Calculated properties

| Compound | Symmetry | Method | Remark | Formation energy [eV per atom] |
|---|---|---|---|---|
| monoclinic lanthanum orthotantalate | - | r2SCAN meta-GGA | - | -3.52 |
| YSc5Rh3Pd3 | Imm2, orthorhombic | HSE06 hybrid DFT | - | -1.10 |
| VSe2H | R3m | vdW-DF3-opt1 | - | -0.61 |
| NbAu4Ag | P4/mmm | DFT (PBEsol) | - | -0.11 |
| Mg2Ir2Li3Zn | C222 | TM | - | -0.09 |
| Hf5Zr2C7 | I4/mmm | HSE06 hybrid DFT | - | -1.04 |
| ordered BaYSb0.75As0.25 | Amm2, orthorhombic | DFT (PBEsol) | - | -0.88 |
| erbium monosulfide | Fm-3m, cubic | MACE-MPA-0 (machine-learned potential) | not the ground state | -1.96 |